Compound  Symmetry  Method  Result
strontium gallium phosphide SrGa2P2  P2/m, no. 10  DFT (r2SCAN)  cell volume per atom 22.4 Å³ per atom
Sc-Pt-Al compound Sc5Pt6Al  Immm, no. 71  DFT (r2SCAN)  Fermi-level density of states 0.48 per eV per atom
Ho-124 (Cu4HoBa2O8)  -  DFT (r2SCAN)  nearest-neighbour Cu–O distance 1.82 Å; nearest-neighbour Ho–O distance 2.38 Å; nearest-neighbour Ba–O distance 2.74 Å
CrB-type SrSi  -  DFT (r2SCAN)  reflectance at 450 nm 37 %; reflectance at 550 nm 41 %; reflectance at 633 nm 35 %; reflectance at 650 nm 34 %